Computed values

Calculations on an H atom (neighbours In at 1.79 Å (which has 4 O), In at 2.14 Å (5 O); nearest O at 2.62 and 2.77 Å) at an O vacancy holding two H (charge +1; as two H on metals; the missing O was bonded to 2 In and 2 Zn; nearest metals In at 2.0 Å, In at 2.2 Å, Zn at 2.2 Å, Zn at 2.3 Å and Ga at 3.4 Å) in reduced-density amorphous InGaZnO4 (ρ = 5.24 g cm⁻³) with LAK on r2SCAN geometries (remark: a learned potential made the glass; this form is never the stable one in HSE06) yield an isotropic ¹H HFCC of 0.6 MHz, a ¹H hyperfine coupling tensor principal component (smallest in magnitude) of -0.3 MHz, an A_mid(¹H) (hyperfine principal value of intermediate magnitude) of -1.2 MHz and a ¹H hyperfine interaction along the principal axis of strongest coupling of 3.3 MHz.